At the HSE03 level, LuGdO3 (space group P3m1) shows a largest spin moment on one atom of 6.841 μB.

At the DFT (r2SCAN) level, monoclinic Ni₂N₂O₇ (space group C2/m, no. 12) shows a largest spin moment on one atom of 1.670 μB.

At the DFT (PBE) level, trigonal MnPt₂Pd₉ (space group P3̄m1, no. 164) shows a largest spin moment on one atom of 3.830 μB.

According to DFT (PBEsol), tetragonal MnSe (manganese(II) selenide) (space group I4̄m2, no. 119) (+2% biaxial strain in the (110) plane) has a largest spin moment on one atom of 3.789 μB.

At the DFT (PBE) level, Sr2Ca2Fe4Ge3 (space group Cmcm) shows a largest spin moment on one atom of 2.130 μB.

At the DFT (PBE) level, Lu2CrMn3 (space group Cmcm) shows a largest spin moment on one atom of 2.120 μB.

At the DFT (r2SCAN) level, hexagonal Sr₄Ni₃F₁₄ (space group P6̄2m, no. 189) shows a largest spin moment on one atom of 1.760 μB.

According to DFT (PBEsol), orthorhombic MgPtMnO₄ (space group Imma, no. 74) (spins ferromagnetic) has a largest spin moment on one atom of 3.548 μB.

At the PBE+U level, orthorhombic AgNiF₄ (space group Cmmm, no. 65) shows a largest spin moment on one atom of 1.686 μB.

At the PBE+U level, rhombohedral Li₂MnV₃O₈ (space group R3m, no. 160) shows a largest spin moment on one atom of 4.529 μB.

According to hybrid DFT (HSE06), MnPtTe2 (space group Pmma) (-1% uniaxial strain along [100]) has a largest spin moment on one atom of 3.981 μB.

According to DFT (PBEsol), σ-nickel diphosphate (space group P2₁/c, no. 14) (-1% biaxial strain in the (001) plane) (remark: not the ground state) has a largest spin moment on one atom of 1.616 μB, an energy relative to the unstrained cell of 1.534 meV/atom and a mean in-plane stress, positive in tension of -2.155 GPa.